Calculated properties

- sinoite (Si2ON2), silver at an interstitial site (Ag_i): HSE06 hybrid DFT (remark: this charge state isn't settled) d_min(Ag–Si), q = -3 2.48 Å
- pyrite-type AuSb2, r2SCAN-relaxed structure: r2SCAN with spin–orbit coupling + Boltzmann transport with a constant relaxation time (remark: the same calculation in r2SCAN missed its lab check on Hall coefficients for a constant mean free path) weak-field ordinary Hall coefficient at 295 K -3.35 ×10⁻¹⁰ m³/C
- bare Ru(0001) surface, F atom (bonded to 3 Ru of the surface; one of 2 alike) of reacted F2 (split into 2 × F (on Ru)), at a coverage of 0.99/nm²: r2SCAN+rVV10 (remark: other products may be lower) distance from F to the nearest surface Ru atom 2.23 Å, max. F-Ru bond length (adsorbate-substrate) 2.25 Å, Δz above the uppermost heavy atom of the adsorbate-free surface 1.6 Å
- a-Si3N4 with an areal density of 4.3 per nm² for NH2 and 4.3 per nm² for NH, reaction NH2* + EtSH → SEt* + NH3 (EtSH = ethanethiol), surface cell area 1.16 nm², p = 10 Pa: transition-state theory on ωB97M-V//r2SCAN+rVV10 (remark: not checked against measurements; its edge-sharing tetrahedra may be unusually reactive; one patch of a glass that a learned potential made; the slab has a lower form) Arrhenius desorption energy E_des of the gaseous product, T = 250 °C 0.41 eV, log10(k_des/s⁻¹) of the gaseous product at 250 °C 10.9
- interstitial Ru in amorphous SiBCN containing 8% H, q = +1, mean over supercells: r2SCAN+rVV10 on r2SCAN geometries (remark: not checked against measurements; the glass is a bond-switching model; the guest binds to a flaw of the glass in some cells; charge or spin leaves the guest in some cells; an electronic state is unsure) E_m for migration 10 Å away from the lowest-energy site 3.22 eV
- (21-31) boundary between twin-related grains of AlB2-type TiB2: PBEsol + Landauer transport (remark: the same calculation in r2SCAN missed its lab check on pure metals' clean boundaries; its magnetic state is unsure) area-specific resistance 4.76 fΩ m², average electron reflection coefficient 61.9 %, areal Landauer conductance 0.1302 ×10¹⁵ S/m²
- OH over fluorinated rutile TiO2(110) bearing F at 5.2 nm⁻² in terminal and 5.2 nm⁻² in bridging sites, undissociated, 0.87 molecules/nm²: r2SCAN+rVV10 (remark: a self-trapped state could be lower; the gap nearly closes, so it's sensitive to the cell and method; the surface is metastable, as it has a lower form; a bond of the surface opens) shortest bond from adsorbate O to surface Ti 2.00 Å, largest-magnitude change in O-H bond length on adsorption (signed) -0.003 Å
- underdense amorphous InGaZnO4 of density 5.24 g/cm³, O atom (neighbours Zn at 1.92 Å (which has 3 O), Zn at 1.94 Å (4 O), In at 2.08 Å (5 O); 2.77 Å from the defect) at interstitial H (charge -1; as H on metal; nearest metals Zn at 1.8 Å, In at 1.9 Å, In at 2.8 Å, Ga at 2.8 Å and In at 3.1 Å): LAK on r2SCAN geometries (remark: such values missed their lab check; a learned potential made the glass; usually not the lowest form at this charge) nuclear quadrupole coupling constant C_Q of ¹⁷O 3.47 MHz, η (EFG) 0.84